We ran DFT (r2SCAN) on HfTiN (C2/m, monoclinic) and found that its DOS near E_F (about ±0.2 eV) is 0.704 states/eV per atom. We ran DFT (LDA) on the (010) surface of PtPdSi2 (Pmc21) (6.0 Å film) and found that its DOS near E_F (about ±0.2 eV) is 0.481 states/eV per atom. When MnPdS₂ (R-3m, rhombohedral) is calculated with vdW-DF2, the DOS near E_F (about ±0.2 eV) is 0.572 states/eV per atom, the Fermi velocity averaged over the Fermi surface is 2.473 10⁵ m/s, the spin polarization ratio near the Fermi energy is -16.49 % and the highest spin moment of any atom is 2.747 Bohr magnetons. We ran HISS on the (100) NiCu₃ surface (I4/mmm, tetragonal) (slab thickness = 3.6 Å) and found that its DOS near E_F (about ±0.2 eV) is 0.367 states/eV per atom.